DFT results

formula, space group, case, theory, vacuum work function [eV], observed
Ga, Fm-3m, (111) surface, DFT (PBEsol), 4.05, Ga (Cmce): work function = 4.25 eV
BaRhCd, C2/m, (001) surface, r2SCAN meta-GGA, 1.93, -
Ti4O5, No. 87, (130) facet, r2SCAN meta-GGA, 2.15, -
half-Heusler MgAuSn, F-43m, (100) surface, r2SCAN meta-GGA, 4.28, -